## elementary step HCHO* → HCO* + H* over Mo(110) in the presence of 1.7 adsorbed PhEt molecules per nm², 1.75 nm² cell, PhEt: ethylbenzene
harmonic transition-state theory on r2SCAN+rVV10//rev-vdW-DF2 results
remark: the same calculation in rev-vdW-DF2 missed its lab check on clean surfaces' barriers; the search may have missed a lower arrangement of the layer; any barrier to entering the layer is left out
log₁₀ of the reaction probability per gas-surface collision at 300 °C, without blocking by the layer: 0.0

## the reaction CH3CH2I* → CH3CHI* + H* on Ru(0001) precovered with 2.0 CH2CHCHCH2 per nm², 1.02 nm² cell
harmonic transition-state theory on optB88-vdW//rev-vdW-DF2 results
remark: the same calculation in rev-vdW-DF2 missed its lab check on clean surfaces' barriers; any barrier to entering the layer is left out; only an estimate, as no saddle converged; further bonds break past the saddle
log₁₀ of the reaction probability per gas-surface collision at 300 °C, without blocking by the layer: -3.6

## surface step Ir(acac)(CO)2* → Ir(acac)(CO)* + CO* on H-precovered Ir(211) (5.5 H/nm²), 1.82 nm² cell, acac: acetylacetonate
harmonic transition-state theory on optB88-vdW//rev-vdW-DF2 results
remark: the same calculation in rev-vdW-DF2 missed its lab check on clean surfaces' barriers; may be too fast, as any rise to the separated fragments isn't counted
log₁₀ of the reaction probability per gas-surface collision at 300 °C, without blocking by the layer: 0.0

## reaction Rh(MeCp)(chd)* → Rh(MeCp)* + chd* on Rh(111) precovered with 10.2 H per nm², 1.57 nm² cell, chd: 1,3-cyclohexadiene
harmonic transition-state theory on rev-vdW-DF2 results
remark: this method missed its lab check on clean surfaces' barriers; any barrier to entering the layer is left out; the saddle is mainly another motion than the bond's breaking; may be too fast, as any rise to the separated fragments isn't counted
log₁₀ of the reaction probability per gas-surface collision at 300 °C, without blocking by the layer: -5.8

## SiH3N(CH3)2(a) → SiH2N(CH3)2(a) + H(a) on Si-terminated t-WSi2(112) predosed to a coverage of 6.4 Br atoms/nm², periodic surface cell of 1.24 square nanometres
harmonic transition-state theory on rev-vdW-DF2 results
remark: this method missed its lab check on clean surfaces' barriers; the layer has a lower arrangement that the search missed; the surface itself rearranges; the layer rearranges into a higher form than its reference, and a lower one may exist; DFT didn't follow the whole path; may be too fast, as any rise to the separated fragments isn't counted
log₁₀ of the reaction probability per gas-surface collision at 300 °C, without blocking by the layer: -12.0